compound  case  method  remark  thermodynamic threshold energy at 0 K [eV]
the gas-phase dissociative electron attachment e⁻ + Se(NMe2)2 → Se(NMe2)⁻ + NMe2  -  r2SCAN-D4//ωB97X-D3(BJ)  not checked against measurements  0.21
gas-phase dissociative ionization e⁻ + HfCp(NH2)2 → HfCp(NH2) + NH2⁺ + 2 e⁻  -  ωB97M-V//ωB97X-D3(BJ)  not checked against measurements; spin-contaminated  15.45
reaction Al(O2CH)(g) + e⁻ → Al⁺(g) + O2CH⁻(g) + e⁻  -  PBE0-D3(BJ)//ωB97X-D3(BJ)  not checked against measurements  7.91
reaction C3H6(g) + e⁻ → CH3CHCH(g) + H⁻(g)  parent molecule: propene  CCSD(T)//ωB97X-D3(BJ)  not checked against measurements  4.01
the gas-phase ion-pair formation e⁻ + SiF2Br2 → SiF2Br⁺ + Br⁻ + e⁻  -  r2SCAN-D4//ωB97X-D3(BJ)  not checked against measurements  9.21
gas-phase dissociative electron attachment e⁻ + HfCl4(NCMe) → HfCl3(NCMe) + Cl⁻  NCMe: acetonitrile  PBE0-D3(BJ)//ωB97X-D3(BJ)  not checked against measurements  0.98
appearance of Cl⁺ from gaseous IrCl3(NH2) under electron impact (co-products: IrCl2(NH2) + 2 e⁻)  -  r2SCAN-D4//ωB97X-D3(BJ)  not checked against measurements  15.75
the gas-phase dissociative electron attachment e⁻ + IMe → C4H5N2⁻ (SMILES C[N+]1=[C-][N]C=C1) + CH3  parent molecule: 1,3-dimethylimidazol-2-ylidene  ωB97M-V//ωB97X-D3(BJ)  not checked against measurements  1.54
the gas-phase dissociative electron attachment e⁻ + AsH(iPr) → AsH⁻ + iPr  -  r2SCAN-D4//ωB97X-D3(BJ)  not checked against measurements  1.06
gas-phase DI process e⁻ + HfCl2(OH)2 → 2e⁻ + HfCl2(OH)⁺ + OH  -  CCSD(T)//ωB97X-D3(BJ)  not checked against measurements  13.13
electron-impact ion-pair formation from gas-phase RuF2(CO) giving RuF(CO)⁺ and F⁻  -  ωB97M-V//ωB97X-D3(BJ)  not checked against measurements; a ground state's spin is unsure  9.53
gas-phase DEA pathway from ZrF2(NH2) to the fragment anion NH2⁻ and its neutral counterpart ZrF2  -  ωB97M-V//ωB97X-D3(BJ)  not checked against measurements; a ground state's spin is unsure  3.95
the gas-phase dissociative ionization e⁻ + SiH2(iPr) → SiH2 + iPr⁺ + 2 e⁻  -  PBE0-D3(BJ)//ωB97X-D3(BJ)  not checked against measurements  9.92
the gas-phase dissociative electron attachment e⁻ + CuF(vtms) → Cu(vtms)⁻ (as loosely held pieces) + F  vtms: vinyltrimethylsilane  r2SCAN-D4//ωB97X-D3(BJ)  not checked against measurements  5.09
gas-phase dissociative ionization e⁻ + TiMeCl3 → TiMeCl2⁺ + Cl + 2 e⁻  -  ωB97M-V//ωB97X-D3(BJ)  not checked against measurements  12.43
the gas-phase dissociative electron attachment e⁻ + Se(OH) → Se + OH⁻  -  PBE0-D3(BJ)//ωB97X-D3(BJ)  not checked against measurements  1.25
the gas-phase ion-pair formation e⁻ + AlMeI2 → AlI2⁻ + CH3⁺ + e⁻  -  CCSD(T)//ωB97X-D3(BJ)  not checked against measurements  10.56
gas-phase dissociative electron attachment e⁻ + Hf(NEtMe)4 → Hf(NEtMe)3 + NEtMe⁻  -  B2GP-PLYP-D3(BJ)//ωB97X-D3(BJ)  not checked against measurements  3.64
reaction NbFCl4(g) + e⁻ → NbCl4(g) + F⁻(g)  -  ωB97M-V//ωB97X-D3(BJ)  not checked against measurements  1.08
gas-phase DEA pathway from Si(O)H(OH) to the fragment anion OH⁻ and its neutral counterpart Si(O)H  -  CCSD(T)//ωB97X-D3(BJ)  not checked against measurements  3.66
the gas-phase ion-pair formation e⁻ + GaH(AsH3) → GaH⁻ + AsH3⁺ + e⁻  -  CCSD(T)//ωB97X-D3(BJ)  not checked against measurements  9.72
the gas-phase dissociative ionization e⁻ + InMeF(dmp) → InMeF + dmp⁺ (rearranged) + 2 e⁻  dmp: 3-dimethylaminopropyl  ωB97M-V//ωB97X-D3(BJ)  not checked against measurements  8.32
dissociative electron ionisation of isolated Fe(NO)2 (products: Fe(NO), NO⁺, 2 e⁻)  -  PBE0-D3(BJ)//ωB97X-D3(BJ)  not checked against measurements; a ground state's spin is unsure  12.02
gas-phase dissociative electron attachment e⁻ + GaMe2Br → GaMeBr⁻ + CH3  -  B2GP-PLYP-D3(BJ)//ωB97X-D3(BJ)  not checked against measurements  1.20